DFT results

Task: estimate the r2SCAN+U result for rhombohedral Bi₂CuFeO₆ [R3].
Answer: volume 12 Å³ per atom